Calculated properties

tetragonal HfCu12 (I4/mmm) | r2SCAN | reflection dip wavelength λ_dip: 520 nm | dip reflectivity R_dip: 59 %
orthorhombic SrCuSn2 (Cmcm) | r2SCAN | reflection dip wavelength λ_dip: 450 nm | dip reflectivity R_dip: 45 %
rhombohedral Ca2Pt3Zn (R-3m) | r2SCAN | reflection dip wavelength λ_dip: 510 nm | dip reflectivity R_dip: 47 %
tetragonal Ti4Cu3Au (P4mm) | r2SCAN | reflection dip wavelength λ_dip: 430 nm | dip reflectivity R_dip: 46 %
trigonal Y3Ag2Ga (P-3m1) | r2SCAN | reflection dip wavelength λ_dip: 410 nm | dip reflectivity R_dip: 41 %
orthorhombic IrGaB (Cmcm) | r2SCAN | reflection dip wavelength λ_dip: 500 nm | dip reflectivity R_dip: 44 %
Y3Pd4Ge4 (Immm) | r2SCAN | reflection dip wavelength λ_dip: 500 nm | dip reflectivity R_dip: 44 %
tetragonal Y5Rh4Pd (P4/mmm) | r2SCAN | reflection dip wavelength λ_dip: 480 nm | dip reflectivity R_dip: 34 %